At the RPBE//r2SCAN+rVV10 level, the reaction Br* + H* → HBr(g) (recombinative desorption) at two top atoms that face each other across a trough (Ge-Br and Ge-H) on otherwise H-covered Ge(110) (1.36 nm² cell) (remark: r2SCAN+rVV10 missed its lab check on barriers; no saddle was found) shows a forward reaction barrier, Ea,fwd of 1.89 eV and an overall activation energy, largest rise from any state to a later one, with desorption included of 1.93 eV. According to r2SCAN+rVV10, the reaction O-Sc(C5H5)2* + H2O → O-Sc(C5H5)(OH)* + CpH (co-reactant's ligand exchange; following O-H* + ScCp3 → O-Sc(C5H5)2* + CpH; the grafted Sc is bonded to one O and one OH of the surface) on α-cristobalite SiO2(101) with 4.9 single silanols per nm² (1.63 nm² cell) (remark: this method missed its lab check on barriers) has an Ea (from the adsorbed state) of 1.02 eV, an ETS relative to the separated reactants of -0.10 eV and a backward activation energy from the adsorbed product complex of 0.44 eV. According to HSE06-D3(BJ)//r2SCAN+rVV10 with a CCSD(T) cluster correction, the etch step (*N)2(*NH)SiF + HF(g) + H2O(g) → (*N)2SiF2···*NH2 + H2O(g) (HF adding across the Si-N back bond (to *NH), with H2O as the proton's relay; biaxially strained by -2%) on β-Si3N4(0001) (NH2: 6.0 nm⁻², NH: 6.0 nm⁻²) (A_cell = 1.44 nm²) (remark: r2SCAN+rVV10 missed its lab check on barriers; other bonds change too) has an energy barrier from the adsorbed reactants to the transition state of 1.54 eV, a barrier height relative to the separated reactants of 0.34 eV, a backward barrier from a reaction intermediate of 0.89 eV and an overall activation energy (maximum energy rise from any state to any later state, desorption included) of 1.59 eV. According to HSE06-D3(BJ)//r2SCAN+rVV10, the etch step CH3F(g) → CH3 (on 1 O) + F (on 1 Ti), with the surface's Ti-O parted (CH3F breaking its C-F bond) on clean (001) surface of anatase TiO2 (1.28 nm² slab cell) (remark: not checked against measurements; a higher saddle may lie on the way; the saddle covers only a later part of the step; the surface is metastable, as it has a lower form) has an intrinsic activation energy (relative to the adsorbed reactant) of 1.41 eV and a TS energy relative to separated reactants of 0.66 eV.